Computed values

- ordered Sn$_{0.1}$Si$_{0.9}$ (space group I$\bar{4}$m2, no. 119): vdW-DF-cx (remark: doubtful: the gap is so narrow that the bands may be inverted) average electron effective mass 0.30 m_e